First-principles data

compound	system	theory	remark	initial-state contribution to the Ga 1s binding energy shift from the average over Ga atoms in the defect-free film [eV]	initial-state gallium 1s core-electron binding energy minus that of the same atom without the defect [eV]
amorphous InGaZnO4 of low density (5.24 g/cm³)	Ga atom (neighbours O at 1.80, 1.86 and 1.88 Å; H at 1.64 Å; nearest metal Zn at 2.98 Å; 1.64 Å from the defect) at an O vacancy holding two H (charge +2; as one H on metal and a hydroxyl; the missing O was bonded to 2 Ga and 1 Zn; nearest metals Ga at 1.7 Å, Ga at 1.9 Å, In at 4.0 Å, Ga at 4.0 Å and Zn at 4.2 Å)	DFT (r2SCAN)	not checked against measurements; a learned potential made the glass; without the cell's charged background, about 0.2 eV higher per unit of positive charge; with the core hole its sign may differ	0.32	0.71